Simulation summary

Formula & Space group & System & Functional & Result \\
\hline
KLiSi2 & I41/acd & - & DFT-r2SCAN & magnetic moment 0.00 μB/atom \\
Na3YSi6O15 & C2/m & - & DFT-r2SCAN & volume 13.4 Å³/atom \\
Mg2Zr7O16 & P-1 & temperature: 300 & Boltzmann equation in PET-MAD, on a structure that the potential relaxed and DFT didn't & mean lattice thermal conductivity at 300 K by the Boltzmann equation in a learned potential 2.52 W/(m K); lattice thermal conductivity in its best direction at 300 K by the Boltzmann equation in a learned potential 2.84 W/(m K); lattice thermal conductivity in its worst direction at 300 K by the Boltzmann equation in a learned potential 2.33 W/(m K); ratio of the best direction's lattice thermal conductivity to the worst's at 300 K by the Boltzmann equation in a learned potential 1.22; mean lattice thermal conductivity with one isotope of each element at 300 K by the Boltzmann equation in a learned potential 2.53 W/(m K); mean width of the phonons, as a share of their frequency, at 300 K by the Boltzmann equation in a learned potential 2.96 % \\
Co4Rh2O9 & P-3c1 & - & DFT-r2SCAN & density 7.10 g/cm³; energy above competing phases 45 meV/atom; cohesive energy 4.85 eV/atom \\
VMnCo4Ge2 & I41/amd & - & DFT-PBEsol & phonon-limited resistivity at 300 K along the best direction 162.07 μΩ cm; mean spin polarisation of a current that phonons alone scatter 100 %; size of the mean spin polarisation of a current that phonons alone scatter 100 %; largest spin polarisation along any direction of a current that phonons alone scatter 100 % \\
CdZn2I6(100) surface & Pc & - & r²SCAN+rVV10 & surface energy 0.14 J/m2 \\
Ag3TaTe4 & P-43m & temperature: 300 & Boltzmann equation in r²SCAN+rVV10 & mean lattice thermal conductivity at 300 K by the Boltzmann equation in r2SCAN 2.18 W/(m K); lattice thermal conductivity in its worst direction at 300 K by the Boltzmann equation in r2SCAN 2.18 W/(m K); ratio of the best direction's lattice thermal conductivity to the worst's at 300 K by the Boltzmann equation in r2SCAN 1.00; mean width of the phonons, as a share of their frequency, at 300 K by the Boltzmann equation in r2SCAN 2.15 %; share of the lattice thermal conductivity that is tunnelling between modes at 300 K by the Boltzmann equation in r2SCAN 2.35 % \\
CaNd2B15H2 & I4/mmm & - & DFT-r2SCAN & least plasma energy over polarisations 0.55 eV; ratio of the second-greatest to the greatest of the three principal plasma energies 1; share of sunlight that a flat surface absorbs 49 %; transmittance of daylight through a film 10 nm thick 85 %; plasmonic quality −ε1/ε2 at 633 nm 0.00; reflectance at 633 nm 6 % \\